Task: estimate the r²SCAN ΔSCF on r²SCAN+rVV10 geometries result for an O atom (in C8H14HfNO; bonded to C and Hf; accepting an H bond from O) of the adsorbed product of the step O-Hf(C5H5)(NMe2)2* + MeOH → O-Hf(C5H5)(NMe2)(OMe)* + HNMe2 (earlier: HfCp(NMe2)3 binds at O-H and loses NMe2 as HNMe2) on α-cristobalite SiO2 (101) with silanol number α_OH = 4.9 nm⁻² (single silanols) (coverage = 0.61/nm2) (remark: its lab check passed, but had no case like this; the product may have lower forms).
Answer: O 1s XPS peak position on a binding-energy scale zeroed at the adsorbate-free surface's vacuum level and calibrated with one measured line 537.28 eV, XPS chemical shift of O 1s from the substrate component -0.69 eV, O 1s initial-state shift vs. the substrate line -0.08 eV and final-state component of the O 1s CLS (referenced to the substrate line) -0.61 eV

Task: estimate the r²SCAN (VASP) result for Hf substituting for Ru at an intrinsic stacking fault (ISF) on (111) in ruthenium (space group #225).
Answer: Q_Bader(Hf), site nearest the fault plane 1.6 e, minimum Hf–Ru separation for the site nearest the fault plane 2.705 Å, off-site shift Δr(Hf) at the site closest to the fault 0.05 Å, Bader charge on Hf in the bulk-like region far from the fault 1.6 e, shortest nearest-neighbour distance d(Hf–Ru) at a site remote from the fault 2.748 Å and Hf off-site displacement (far from the fault plane) 0.00 Å

Q: What does r²SCAN+rVV10 give for monoclinic (P21/c) ZrO2 with Al on 12.5% of the cation sites, Ti on 6.25% of the cation sites and compensating vacancies on 3.12% of the O sites (stress-free, one quasi-random Zr26Al4Ti2O62 cell)?
A: The density ρ is 5.408 g/cm³ and the effective phonon frequency of the polar modes is 337 cm^-1.

Task: estimate the ωB97M-V//ωB97X-D3(BJ) result for the gas-phase dissociation MoEtCl3 → MoEtCl2 + Cl (remark: not checked against measurements).
Answer: bond dissociation energy at 0 K 3.70 eV

Task: estimate the rev-vdW-DF2 result for S in place of one Si atom in the top plane of the Si-terminated MnP-type RhSi(011) surface (cell edges b₀ < a₀ < c₀) (remark: this method missed its lab check on pure metals; reference state: run without spin, though it may be magnetic).
Answer: ΔE_seg (this site minus the equivalent site at 4.2 Å depth) -1.32 eV

Q: What does optB88-vdW//r²SCAN+rVV10 give for the reaction N-H* + Ru(tmm)(CO)3 → N-Ru(CO)3(tmm·H)* (Ru(tmm)(CO)3 = tricarbonyl(trimethylenemethane)ruthenium) at a full inhibitor layer of acetic acid (bound by AcOH + NH2* → C2H3O2* + NH3; 4.3 per nm²), less one molecule per cell, on a-Si3N4 with 4.3 NH2/nm² and 4.3 NH/nm² (supercell area of 1.16 nm²) (remark: not checked against measurements; from a constrained structure, not a true saddle; its edge-sharing tetrahedra may be unusually reactive; one patch of a glass that a learned potential made; the slab has a lower form; the true top may be higher)?
A: The transition-state energy relative to the separated reactants is 0.57 eV, the surface reaction barrier starting from the adsorbed state is 1.40 eV and the change in transition-state energy due to the inhibitor (inhibited − uninhibited, most favorable site on each) is 0.44 eV.

Task: estimate the vdW-DF2 result for SiCl2 on bare CoSi2(111) terminated by a Si-Co-Si trilayer (molecularly adsorbed at 0.91 per nm²) (remark: not checked against measurements).
Answer: ΔE_ads (negative means binding) -1.52 eV

Q: What does HSE06 ΔSCF on r²SCAN geometries give for an O atom (neighbours Zn at 1.92 Å (which has 3 O), Ga at 2.10 Å (5 O), In at 2.10 Å (5 O), In at 2.58 Å (6 O); 3.3 Å from the defect) at an O vacancy (charge 0; the missing O was bonded to 1 In, 1 Ga and 1 Zn; nearest metals Ga at 1.5 Å, In at 1.7 Å, Zn at 2.3 Å, In at 3.2 Å and Zn at 3.4 Å) in amorphous In-Ga-Zn-O (In:Ga:Zn = 4:2:3) (remark: not checked against measurements; a learned potential made the glass)?
A: The O 1s XPS binding energy shift vs. the mean over O atoms in the defect-free film is -0.11 eV.

Q: What does r²SCAN+rVV10 give for B in place of Al paired with Sc in place of Al at the 180° domain wall on (10-10) in wurtzite AlN (the zigzag inversion boundary IDB*, charge 0, defect at (0.333, 0.667, 0) and (-0.667, -0.333, 0) of the non-polar parent's cell, one defect per 93 Å² of wall) (remark: not checked against measurements)?
A: The defect-to-DW binding energy (positive means attraction) is 0.191 eV and the defect energy offset between the two domains, magnitude is 0.000 eV.

Task: estimate the rev-vdW-DF2 result for the Re(C5H5)(CO)3 crystal (hypothetical molecular crystal isostructural with its manganese counterpart, space group P21/c, 4 formula units per primitive cell) (remark: this method missed its lab check on differences between like compounds; melting and decomposition are ignored; this method overstates metal-organics' vapor pressures, on average over tenfold; a very soft mode may overstate the entropy and pressure; this functional's sublimation energies depend on the pseudopotentials).
Answer: base-10 logarithm of the vapor pressure in Pa at 25 °C 0.4, base-10 logarithm of the vapor pressure in Pa at 75 °C 2.5, base-10 logarithm of the vapor pressure in Pa at 125 °C 4.1 and solid–vapour equilibrium temperature at 1 Torr 337 K

Task: estimate the DFT-HSE06 result for amorphous InGaZnO4 with an O vacancy (S8 (168-atom structural model)) (remark: a learned potential made the glass; not checked against measurements; the RPA puts such levels lower in energy; corrected for the glass's own relaxation).
Answer: +2/0 transition level depth below the conduction band edge, from the global-minimum site of each charge state -0.10 eV

Q: What does PBE0-D3(BJ) give for the gas-phase reaction SiCl4(AsH3) → SiCl4 + AsH3 (remark: a ligand is only loosely held)?
A: The initial-state Si-As bond length for the ligand that is lost is 4.204 Å, the total Wiberg-Mayer bond order to the leaving ligand is 0.00, the net charge on the dissociating ligand in the undissociated reactant from Bader analysis is 0.00 e and the unrelaxed electronic dissociation energy is 9 kJ mol⁻¹.

Task: estimate the rev-vdW-DF2 result for surface-bound NO on the mixed Ni/Si-terminated (111) plane of NiSi (A = 1.16 nm²) (remark: not checked against measurements; the surface itself rearranges; at best metastable in rev-vdW-DF2).
Answer: mean adsorption energy per adsorbate at 10.4 per nm² (negative values mean binding) -1.83 eV

Task: estimate the DFT-r2SCAN result for a Ga atom (neighbours O at 1.85, 1.86 and 1.93 Å; H at 1.54 Å; nearest metal Zn at 3.15 Å; 1.54 Å from the defect) at an O vacancy holding one H (charge +1; as H on metal; the missing O was bonded to 2 Ga and 2 Zn; nearest metals Ga at 1.7 Å, Zn at 2.5 Å, Zn at 2.7 Å, Zn at 3.4 Å and Ga at 3.6 Å) in Ga-Zn-O in the amorphous phase (Ga:Zn at. ratio 1:2) (remark: such values missed their lab check; a learned potential made the glass; includes a lasting rearrangement of the glass).
Answer: ⁷¹Ga quadrupolar coupling constant C_Q -28.6 MHz and η_Q 0.36

Task: estimate the ωB97M-V//ωB97X-D3(BJ) result for gaseous IrH2Cl2⁺ (triplet, cation of: dichlorodihydridoiridium) (remark: the singlet is spin-contaminated, so the true gap is probably about twice this).
Answer: electronic energy difference (singlet minus triplet) 0.51 eV

Q: What does harmonic transition-state theory on optB88-vdW//rev-vdW-DF2 give for WBr3* → WBr2* + Br* on W(110) (remark: the same calculation in rev-vdW-DF2 missed its lab check on barriers; no saddle, as the path falls straight to the products; a reactant or product has no intact minimum; further bonds break past the saddle)?
A: The log10 of the reverse reaction rate per site in s⁻¹ at unit coverages and 300 °C is 1.5.

Q: What does rev-vdW-DF2 give for the CH2CCHCCH/Mo(110) adsorption system (remark: this method missed its lab check on binding energies)?
A: The ΔG_ads (harmonic approximation, 200 °C, 10 Pa) is -4.51 eV, the ΔG_ads (harmonic approximation, 300 °C, 10 Pa) is -4.18 eV and the ΔG_ads (harmonic approximation, 400 °C, 10 Pa) is -3.86 eV.

Task: estimate the r²SCAN+rVV10 result for a parallel bilayer of CdI2-type ZnCl2 on H-MoTe2 sliding from AbA BcA to AbA CaB stacking (stacking sequence read from the bottom up, capital letters denote anions, lattice-matched by strain) (remark: not checked against measurements; rough, as the fitted sliding curve is poor).
Answer: sliding barrier (out of AbA BcA stacking) 14.85 meV per unit cell, sliding barrier per area (out of AbA BcA stacking) 1.374 meV/Å² and activation energy for sliding away from AbA CaB stacking 5.78 meV per unit cell

Task: estimate the DFT (LDA) result for polar orthorhombic (Pca21) HfO2 with Si on 6.25% of the cation sites and uncompensated vacancies on 1.56% of the O sites (stress-free, one quasi-random Hf30Si2O63 cell, uniform polarization reversal through the tetragonal structure) (remark: the same calculation in r2SCAN+rVV10 missed its lab check; the tetragonal structure is distorted; real films switch at far lower fields).
Answer: E_c,int from the path's maximum slope, forward direction 14.0 MV/cm and intrinsic switching field from the maximum slope of the energy path, backward 13.3 MV/cm

Q: What does rev-vdW-DF2 give for the reaction cyclo[C(CH2CH3)(SiH2)CHCHCHCH]* → cyclo[C(CH2CH3)(SiH)CHCHCHCH]* + H* on Si-terminated IrSi(011) (axes b < a < c) (remark: the saddle has no imaginary mode on a rigid slab)?
A: The Si–H distance in the transition state, breaking bond is 2.21 Å, the total net Bader charge of the adsorbed species in the TS geometry is -0.43 e and the ZPE correction to E_a,fwd is -0.03 eV.

Q: What does ωB97M-V//ωB97X-D3(BJ) give for the gas-phase dissociative electron attachment e⁻ + Ta(NtBu)(OH)3 → Ta(NtBu)(OH)2 + OH⁻ (remark: not checked against measurements)?
A: The thermodynamic energy threshold E_thr at 0 K is 3.70 eV.

Q: What does LAK on r²SCAN geometries give for an In atom (bonded to 5 O; 3.52 Å from the defect) at an O vacancy (charge 0; the missing O was bonded to 1 In and 2 Zn; nearest metals In at 1.7 Å, Zn at 1.7 Å, Zn at 2.6 Å, In at 3.5 Å and In at 3.6 Å) in amorphous In-Zn oxide (In:Zn = 5:1) (remark: such values missed their lab check, which had only other elements; a learned potential made the glass)?
A: The C_Q(¹¹⁵In) is 193 MHz.

Q: What does harmonic transition-state theory on r²SCAN+rVV10//rev-vdW-DF2 give for the splitting of adsorbed Ta(NH2)Cl3 into adsorbed Ta(NH2)Cl2 and one chlorine adatom on the nitrogen-terminated (10-11) plane of epsilon-phase TaN (remark: the same calculation in rev-vdW-DF2 missed its lab check on barriers; no saddle was found on the path)?
A: The lg(k_fwd/s⁻¹) at 200 °C is 13.0, the lg(k_fwd/s⁻¹) at 300 °C is 13.1, the lg(k_fwd/s⁻¹) at 400 °C is 13.1 and the log10 of the reverse reaction rate per site in s⁻¹ at unit coverages and 300 °C is 7.0.

Q: What does ωB97M-V//ωB97X-D3(BJ) give for gaseous SnH2F2 (name: difluorodihydridotin)?
A: The Sn 5p component of the MO hosting the attached electron after geometry relaxation of the anion is 51 %, the Sn 5s component of the MO hosting the attached electron after geometry relaxation of the anion is 22 %, the F 2p component of the MO hosting the attached electron after geometry relaxation of the anion is 17 %, the H 1s component of the MO hosting the attached electron after geometry relaxation of the anion is 6 % and the excess-electron orbital RMS radius (optimised anion) is 1.8 Å.